Computed values

Compound; Symmetry; Case; Theory; Remark; Result
hexagonal AlN; P6₃mc, hexagonal; cleavage along a (10-10) plane decorated with H interstitials, wurtzite structure, 3.24 H per nm² or 1 per 2 primitive cells of the plane, neutral cell, cut between atomic planes 1.79 Å apart, with Al and N outermost on both sides; r2SCAN+rVV10 on r2SCAN geometries; not checked against measurements; "change in the rigid work of separation per H atom (from the pure crystal's) -1.11 eV; peak traction (in rigid separation, estimated at r2SCAN's peak opening) 42.2 GPa; relative change in the peak traction (from the pure crystal's, estimated at r2SCAN's peak opening) -6.9 %"
hexagonal Co; P6₃/mmc, hexagonal; cleavage along a (0001) plane decorated with H interstitials, 19.12 H per nm² or 1 per primitive cell of the plane, neutral cell, cut between atomic planes 1.98 Å apart; r2SCAN+rVV10 on rescaled PBEsol geometries; not checked against measurements; "change in the rigid work of separation per H atom (from the pure crystal's) -0.49 eV; peak traction (in rigid separation, estimated at PBEsol's peak opening) 28.0 GPa; relative change in the peak traction (from the pure crystal's, estimated at PBEsol's peak opening) -24.4 %"
cubic Cu; Fm-3m, cubic; cleavage along a (111) plane decorated with H interstitials, 18.09 H per nm² or 1 per primitive cell of the plane, neutral cell, cut between atomic planes 2.06 Å apart; r2SCAN; not checked against measurements; "change in the rigid work of separation per H atom (from the pure crystal's) -0.36 eV; peak traction (in rigid separation) 16.1 GPa; relative change in the peak traction (from the pure crystal's) -27.6 %"
hexagonal SiC; P6₃mc, hexagonal; cleavage along a (0001) plane decorated with H interstitials, 4H polytype, 12.2 H per nm² or 1 per primitive cell of the plane, neutral cell, cut between atomic planes 1.89 Å apart, with Si outermost on one side and C on the other; r2SCAN; "not checked against measurements; may depend on the slab's thickness; the guests by themselves already part the crystal"; change in the rigid work of separation per H atom (from the pure crystal's) -3.75 eV
cubic Rh; Fm-3m, cubic; cleavage along a (111) plane decorated with H interstitials, 4.0 H per nm² or 1 per 4 primitive cells of the plane, neutral cell, cut between atomic planes 2.19 Å apart; r2SCAN+rVV10 on r2SCAN geometries; not checked against measurements; "change in the rigid work of separation per H atom (from the pure crystal's) -0.74 eV; peak traction (in rigid separation, estimated at r2SCAN's peak opening) 34.2 GPa; relative change in the peak traction (from the pure crystal's, estimated at r2SCAN's peak opening) -7.8 %"
hexagonal Ru; P6₃/mmc, hexagonal; cleavage along a (0001) plane decorated with H interstitials, 3.95 H per nm² or 1 per 4 primitive cells of the plane, neutral cell, cut between atomic planes 2.13 Å apart; RPBE on rescaled r2SCAN geometries; not checked against measurements; "change in the rigid work of separation per H atom (from the pure crystal's) -0.97 eV; peak traction (in rigid separation, estimated at r2SCAN's peak opening) 32.2 GPa; relative change in the peak traction (from the pure crystal's, estimated at r2SCAN's peak opening) -7.7 %"
hexagonal Si₃N₄; P6₃/m, hexagonal; cleavage along a (10-10) plane decorated with H interstitials, β-Si3N4-type structure, 9.06 H per nm² or 2 per primitive cell of the plane, neutral cell, cut between atomic planes 1.24 Å apart, with Si outermost on both sides; PBEsol on rescaled r2SCAN geometries; "not checked against measurements; may be of another magnetic state"; "change in the rigid work of separation per H atom (from the pure crystal's) -2.45 eV; peak traction (in rigid separation, estimated at r2SCAN's peak opening) 26.9 GPa; relative change in the peak traction (from the pure crystal's, estimated at r2SCAN's peak opening) -50.1 %"
InP; F-43m; cleavage through a sheet of interstitial H in the (110) plane, 4.05 H per nm² or 1 per primitive cell of the plane, neutral cell, cut between atomic planes 2.09 Å apart, with In and P outermost on both sides; PBEsol on rescaled r2SCAN geometries; "not checked against measurements; may be of another magnetic state"; "change in the rigid work of separation per H atom (from the pure crystal's) -0.85 eV; peak traction (in rigid separation, estimated at r2SCAN's peak opening) 11.6 GPa; relative change in the peak traction (from the pure crystal's, estimated at r2SCAN's peak opening) -18.8 %"